C [Fd-3m, cubic], C vacancy, defect charge +2, carrier-phonon scattering not included by HSE06 (partly with r²SCAN force constants) + T-matrix and Boltzmann transport (remark: the same calculation in r2SCAN missed its lab check on dopants that give free carriers; from a small supercell, whose images affect the defect strongly; a lower structure may have been missed; this charge state may not be the stable one) -> defect density required to reduce the lattice thermal conductivity by 10% at 300 K 1.6e+18 cm⁻³, defect density required to reduce the lattice thermal conductivity by 50% at 300 K 2.2e+19 cm⁻³
beta-Ga2O3, zinc-for-gallium substitution, Ga(tet) site, charge state -1, excluding phonon-carrier scattering, isotropic average by HSE06 (partly with r²SCAN force constants) + T-matrix and Boltzmann transport (remark: the same calculation in r2SCAN missed its lab check on dopants that give free carriers; the defect's scattering is probably a little low) -> defect density required to reduce the lattice thermal conductivity by 10% at 300 K 2.5e+20 cm⁻³
3C-SiC, palladium-for-silicon substitution, defect charge +2, carrier-phonon scattering not included by PBEsol (partly with r²SCAN force constants) + T-matrix and Boltzmann transport (remark: the same calculation in r2SCAN missed its lab check on dopants that give free carriers; the defect's scattering is probably a little low; may not be converged in the phonon mesh; from a small supercell, whose images affect the defect strongly) -> defect density required to reduce the lattice thermal conductivity by 10% at 300 K 1.7e+18 cm⁻³, defect density required to reduce the lattice thermal conductivity by 50% at 300 K 5e+19 cm⁻³
zinc-blende GaAs [F-43m, cubic], phosphorus-for-arsenic substitution, charge state q = 0 by r²SCAN + T-matrix and Boltzmann transport (remark: this method missed its lab check) -> defect density required to reduce the lattice thermal conductivity by 10% at 300 K 7.7e+19 cm⁻³
wurtzite GaN, scandium-for-gallium substitution, defect charge q = 0, orientation-averaged by PBEsol (partly with r²SCAN force constants) + T-matrix and Boltzmann transport (remark: the same calculation in r2SCAN missed its lab check; from a small supercell, whose images affect the defect strongly) -> defect density required to reduce the lattice thermal conductivity by 10% at 300 K 2.7e+19 cm⁻³, defect density required to reduce the lattice thermal conductivity by 50% at 300 K 3.4e+20 cm⁻³
ZB InP, tungsten-for-indium substitution, +1 charge state with 2 unpaired e⁻, excluding scattering by free carriers by PBEsol (partly with r²SCAN force constants) + T-matrix and Boltzmann transport (remark: the same calculation in r2SCAN missed its lab check on dopants that give free carriers; the defect's scattering is probably a little low; leaves out scattering by the defect's spin or reorientation) -> defect density required to reduce the lattice thermal conductivity by 10% at 300 K 7.6e+18 cm⁻³, defect density required to reduce the lattice thermal conductivity by 50% at 300 K 1.1e+20 cm⁻³
alpha-Al2O3 [R-3c], Si on Al's site, charge -1, no free-carrier scattering, averaged over directions by HSE06 (partly with r²SCAN force constants) + T-matrix and Boltzmann transport (remark: the same calculation in r2SCAN missed its lab check on dopants that give free carriers; the defect's scattering is probably a little low) -> defect density required to reduce the lattice thermal conductivity by 10% at 300 K 2.3e+19 cm⁻³, defect density required to reduce the lattice thermal conductivity by 50% at 300 K 3.8e+20 cm⁻³
wurtzite AlN, lithium-for-aluminum substitution, direction-averaged, defect charge -2, carrier-phonon scattering not included by r²SCAN + T-matrix and Boltzmann transport (remark: this method missed its lab check on dopants that give free carriers; the defect's scattering is probably a little low) -> defect density required to reduce the lattice thermal conductivity by 10% at 300 K 1.7e+19 cm⁻³, defect density required to reduce the lattice thermal conductivity by 50% at 300 K 2.2e+20 cm⁻³
zinc-blende BN, interstitial carbon, q = +1, 1 unpaired spin, without phonon-carrier scattering by PBEsol (partly with r²SCAN force constants) + T-matrix and Boltzmann transport (remark: the same calculation in r2SCAN missed its lab check on dopants that give free carriers; the defect's scattering is probably a little low; leaves out scattering by the defect's spin or reorientation; from a small supercell, whose images affect the defect strongly) -> defect density required to reduce the lattice thermal conductivity by 10% at 300 K 4.2e+18 cm⁻³, defect density required to reduce the lattice thermal conductivity by 50% at 300 K 6.7e+19 cm⁻³
diamond cubic Si, substitutional lead impurity, charge state q = 0 by HSE06 (partly with r²SCAN force constants) + T-matrix and Boltzmann transport (remark: the same calculation in r2SCAN missed its lab check) -> defect density required to reduce the lattice thermal conductivity by 10% at 300 K 1.3e+18 cm⁻³, defect density required to reduce the lattice thermal conductivity by 50% at 300 K 4.3e+19 cm⁻³
diamond-cubic Ge [Fd-3m, cubic], substitutional aluminum impurity, defect charge -1, carrier-phonon scattering not included by r²SCAN + T-matrix and Boltzmann transport (remark: this method missed its lab check on dopants that give free carriers) -> defect density required to reduce the lattice thermal conductivity by 10% at 300 K 5.8e+19 cm⁻³, defect density required to reduce the lattice thermal conductivity by 50% at 300 K 8.9e+20 cm⁻³
wurtzite ZnO [P63mc], Se on O's site, neutral, averaged over directions by HSE06 (partly with r²SCAN force constants) + T-matrix and Boltzmann transport (remark: the same calculation in r2SCAN missed its lab check) -> defect density required to reduce the lattice thermal conductivity by 10% at 300 K 1.1e+19 cm⁻³, defect density required to reduce the lattice thermal conductivity by 50% at 300 K 2.6e+20 cm⁻³
wurtzite BeO [P63mc, hexagonal], indium-for-beryllium substitution, direction-averaged, defect charge -1, carrier-phonon scattering not included by PBEsol (partly with r²SCAN force constants) + T-matrix and Boltzmann transport (remark: the same calculation in r2SCAN missed its lab check on dopants that give free carriers; the defect's scattering is probably a little low; from a small supercell, whose images affect the defect strongly) -> defect density required to reduce the lattice thermal conductivity by 10% at 300 K 3e+18 cm⁻³, defect density required to reduce the lattice thermal conductivity by 50% at 300 K 3.6e+19 cm⁻³
zinc-blende Ge0.5Si0.5 [F-43m, cubic], zirconium-for-silicon substitution, ordered cell, q = 0, Zr relaxed off-site by PBEsol (partly with r²SCAN force constants) + T-matrix and Boltzmann transport (remark: the same calculation in r2SCAN missed its lab check; from a small supercell, whose images affect the defect strongly; the real, disordered material conducts heat much less well) -> defect density required to reduce the lattice thermal conductivity by 10% at 300 K 1.5e+18 cm⁻³, defect density required to reduce the lattice thermal conductivity by 50% at 300 K 2.7e+19 cm⁻³
ZnInGaO4 [R3m], vacancy on O's site, ordered model, (3 Ga + 1 Zn)-coordinated O site, neutral, averaged over directions by r²SCAN + T-matrix and Boltzmann transport (remark: this method missed its lab check; the real, disordered material conducts heat much less well; a lower structure may have been missed; this charge state may not be the stable one) -> defect density required to reduce the lattice thermal conductivity by 10% at 300 K 6e+19 cm⁻³
periclase (MgO), Mg vacancy, defect charge -2, carrier-phonon scattering not included by r²SCAN + T-matrix and Boltzmann transport (remark: this method missed its lab check on dopants that give free carriers; the defect's scattering is probably a little low; the change in the bonds probably reaches beyond the atoms calculated; a lower structure may have been missed; this charge state may not be the stable one) -> defect density required to reduce the lattice thermal conductivity by 10% at 300 K 3.4e+19 cm⁻³, defect density required to reduce the lattice thermal conductivity by 50% at 300 K 5.5e+20 cm⁻³